[HSE] V_O plus 2 N replacing 2 neighboring O, near the a-HfO2/a-SiO2 heterointerface, 0.3 Å into the amorphous HfO2 from interface 1 (remark: one site in one model; a metastable level; involves a charge at which two N have bonded as N2 or its anion; the defect moves or rebonds away from this site; a nearby site is lower; a lower state of another sort isn't counted; includes a wider rearrangement of the stack; an unsure charge correction; this method missed its lab check): E_t − E_v (+4/+3), a-HfO2 = 4.76 eV
[r²SCAN] O-deficient site (V_O) with 2 H added, close to the a-HfO2/a-Al2O3 interface, 0.1 Å into the amorphous Al2O3 from interface 1 (remark: one site in one model; a metastable level in HSE06; a nearby site is lower; a lower state of another sort isn't counted; the same calculation in HSE06 missed its lab check): E_t − E_v (+2/+1), a-HfO2 = 3.94 eV